Computed values

Compound, Space group, Functional, Result
Ag3Cu5, P2/m, M06-SX, calculated band gap 0.0 eV
LaRuPbSi, P21/m, r2SCAN meta-GGA, average of the 3 shortest interatomic distances from the Pb site 2.926 angstrom
CdGa4P4S, R3m, r2SCAN meta-GGA, atomic volume 21 A^3/atom
Fe4IrCoGe2, P-4m2, HSE06 hybrid DFT, total magnetic moment per atom 1.5 Bohr magnetons per atom